First-principles data

Formula, Space group, Method, Energy at which direct absorption first reaches 1 per micrometre [eV], Calculated offset of the absorption onset above the band gap [eV], Energy at which direct absorption first reaches 10 per micrometre [eV], 589 nm absorption coefficient due to k-conserving transitions [per μm], Ideal solar conversion efficiency of a 0.5 micron thick PV cell without phonon-assisted absorption [%]
C₁₄H₉NOS, P2₁, r2SCAN+rVV10 shifted to the HSE06 gap, 3.49, 0.05, 3.55, 0.00, 1.1
ordered Ca₂ZnGe₁.₂₅Si₀.₇₅O₇, P1, r2SCAN shifted to the HSE06 gap, 5.58, 0.26, 6.37, 0.00, 0.0
C₁₅H₁₃ClN₂O, P2₁, r2SCAN+rVV10 shifted to the HSE06 gap, 4.29, 0.06, 4.29, 0.00, 0.0
CaCuP₄O₁₂, C2/c, r2SCAN shifted to the HSE06 gap, 4.18, 0.03, 4.79, 0.00, 0.0
In(SO₄)(OH), C2/c, r2SCAN shifted to the HSE06 gap, 6.01, 0.62, 7.34, 0.00, 0.0
YVF7, P21/c, r2SCAN+U shifted to the HSE06 gap, 5.65, 2.30, 5.79, 0.00, 0.6
TlTaO3, P-31c, r2SCAN+rVV10 shifted to the HSE06 gap, 4.08, 1.20, 4.34, 0.00, 0.0
aeschynite-type YCrWO₆, -, r2SCAN+U shifted to the HSE06 gap, 3.79, 0.23, 4.19, 0.00, 0.3